{"formula": "Ti7Nb8AgC16", "sg": "P-1, #2", "xc": "DFT-r2SCAN", "G-modulus [GPa]": 178, "elastic modulus [GPa]": 439}
{"formula": "GaCrO3", "sg": "R-3, #148", "xc": "r2SCAN+U", "G-modulus [GPa]": 108, "elastic modulus [GPa]": 280}
{"formula": "Fe53P", "sg": "R32, #155", "xc": "DFT-r2SCAN", "G-modulus [GPa]": 52, "elastic modulus [GPa]": 141}
{"formula": "Ce2Ru3Ir3B4", "sg": "P2/m, #10", "xc": "DFT-r2SCAN", "G-modulus [GPa]": 141, "elastic modulus [GPa]": 355}
{"formula": "YTa2N4", "sg": "Cmcm, #63", "xc": "DFT-PBEsol", "G-modulus [GPa]": 162, "elastic modulus [GPa]": 405}
{"formula": "skutterudite Sn3Ir2S3", "sg": "R-3, #148", "xc": "DFT-r2SCAN", "G-modulus [GPa]": 67, "elastic modulus [GPa]": 168}
{"formula": "K2Mg2Si2O7", "sg": "P-31m, #162", "xc": "DFT-r2SCAN", "G-modulus [GPa]": 81, "elastic modulus [GPa]": 199}
{"formula": "K2In4O7", "sg": "P-31m, #162", "xc": "DFT-r2SCAN", "G-modulus [GPa]": 40, "elastic modulus [GPa]": 105}
{"formula": "ZnRu2O6", "sg": "P42/mnm", "xc": "DFT-r2SCAN", "G-modulus [GPa]": 78, "elastic modulus [GPa]": 208}
{"formula": "La5Pt2O12", "sg": "C2/m", "xc": "r2SCAN+rVV10", "G-modulus [GPa]": 53, "elastic modulus [GPa]": 141}
{"formula": "Mn3Ge5", "sg": "P-4n2, #118", "xc": "DFT-r2SCAN", "G-modulus [GPa]": 63, "elastic modulus [GPa]": 145}
{"formula": "TlNd3Te2", "sg": "C2/m, #12", "xc": "DFT-r2SCAN", "G-modulus [GPa]": 28, "elastic modulus [GPa]": 73}
{"formula": "TbRh3Sn2", "sg": "P-3m1, #164", "xc": "DFT-PBEsol", "G-modulus [GPa]": 35, "elastic modulus [GPa]": 97}
{"formula": "Cs3AgTe2", "sg": "R-3c, #167", "xc": "r2SCAN+rVV10", "G-modulus [GPa]": 3, "elastic modulus [GPa]": 7}
{"formula": "BaVO3", "sg": "P-3m1, #164", "xc": "DFT-r2SCAN", "G-modulus [GPa]": 65, "elastic modulus [GPa]": 165}
{"formula": "Cu8Ge3", "sg": "C2/m, #12", "xc": "r2SCAN+rVV10", "G-modulus [GPa]": 43, "elastic modulus [GPa]": 118}
{"formula": "Sc6TeSe5", "sg": "C2/m", "xc": "DFT-r2SCAN", "G-modulus [GPa]": 40, "elastic modulus [GPa]": 104}
{"formula": "ScHf3N", "sg": "Pm-3m", "xc": "DFT-r2SCAN", "G-modulus [GPa]": 70, "elastic modulus [GPa]": 180}
{"formula": "Y2AsSe", "sg": "P4/mmm", "xc": "DFT-r2SCAN", "G-modulus [GPa]": 55, "elastic modulus [GPa]": 135}
{"formula": "BaPr2CuO5", "sg": "P4/mbm, #127", "xc": "r2SCAN+rVV10", "G-modulus [GPa]": 66, "elastic modulus [GPa]": 169}
{"formula": "GdCrTeO6", "sg": "P-31c, #163", "xc": "r2SCAN+U", "G-modulus [GPa]": 75, "elastic modulus [GPa]": 193}
{"formula": "Bi2GeO5", "sg": "Cmc21", "xc": "DFT-r2SCAN", "G-modulus [GPa]": 45, "elastic modulus [GPa]": 110}
{"formula": "Y3Fe2Ga3O12", "sg": "Ia-3d", "xc": "DFT-r2SCAN", "G-modulus [GPa]": 85, "elastic modulus [GPa]": 218}
{"formula": "CeRhAl", "sg": "Pnma, #62", "xc": "DFT-r2SCAN", "G-modulus [GPa]": 32, "elastic modulus [GPa]": 87}